We ran DD-PBE0 on HSE06 geometries on a vacancy of Ga next to interstitial F in wurtzite GaN (P63mc) (charge +1, spin 3/2, about C3v symmetry, nucleus: Ga with 4 N at 1.94 to 1.96 Å, 4.71 Å from the atom with the most spin, mean of 6 alike) (remark: a state with opposed spins is lower; the ground state is unsure; the isotropic part lacks core polarization) and found that its isotropic hyperfine parameter a(⁶⁹Ga) is 1.93 MHz and its b(⁶⁹Ga) (axial hf term, A∥ = a + 2b) is 0.76 MHz.